Compound & Symmetry & System & Method & Mean atomic volume [Å³ per atom] \\
\hline
CuGeSTe & #160 & - & PET-OMat-S (machine-learned potential) & 20 \\
LiNbO3-type ZnGeO3 & R3c & - & r2SCAN & 10 \\
ordered CdSe0.8Te0.2 & #119 & - & PET-OMAD-S (machine-learned potential) & 29 \\
LaGaAs & #119 & (100) in-plane biaxial strain of -3% & PBEsol & 22 \\